{"compound": "In1 Ir1 Rh1 Ti1", "space_group": "#216", "method": "DFT (r2SCAN)", "titanium site moment [μ_B]": 0.14, "rhodium site moment [μ_B]": 0.46, "iridium site moment [μ_B]": 0.23}
{"compound": "Cu1 Fe2 Pt3", "space_group": "#123", "method": "DFT (r2SCAN)", "iron site moment [μ_B]": 3.31}
{"compound": "Ag1 Au1 Ni1 O4", "space_group": "#74", "method": "r²SCAN+U", "nickel site moment [μ_B]": 1.62, "gold site moment [μ_B]": -0.05}
{"compound": "Mg2 Mn3 S8 V1", "space_group": "#12", "method": "DFT (r2SCAN)", "vanadium site moment [μ_B]": 1.64}